[DFT (r2SCAN)] KBaI3 (Pnma, no. 62): density ρ = 3.714 g cm⁻³, mean nearest-neighbour (NN) spacing = 3.452 angstrom, lattice constant a = 9.321 angstrom, b-axis lattice constant = 12.62 angstrom, lattice parameter c = 8.470 angstrom, smallest separation between any barium atom and another atom = 3.411 angstrom
[GFN1-xTB (tight binding)] GeSi2N4 (Cc, no. 9), uniaxial ε_[001] = -3%, ε⊥ = 0 (remark: doubtful): directionally averaged hole effective mass (harmonic mean) = 2.235 m₀
[DFT (PBEsol)] SiMo4Ge7 (Pm, no. 6), -0.5% (001) biaxial strain: longest Si bond length in the first coordination shell = 2.646 angstrom, out-of-plane strain normal to (001) = 0.263 %
[DFT (PBEsol)] SiGe (R-3m, no. 166): average volume per atom = 21.3 Å³/atom
[DFT (LDA)] PbFCl-type BiOBr: isotropic shear modulus μ (Hill approximation) = 29.80 GPa, Young's modulus (Voigt–Reuss–Hill average) = 74.87 GPa, C11 = 130.7 GPa, C12 = 66.91 GPa, C13 = 32.63 GPa
[r2SCANh] VNbO5 (Pm, no. 6), +1.6% (001) biaxial strain: calculated energy gap = 1.78 eV
[HSE06@PBE] W2SSe3 (P3m1, no. 156): calculated energy gap = 1.37 eV
[DFT (PBE)] WMoN2 (P6_3/mmc, no. 194), [0001] axis strained uniaxially by -1.5%: near-Fermi-level density of states (DOS, window half-width ≈ 0.2 eV) = 0.346 states/eV per atom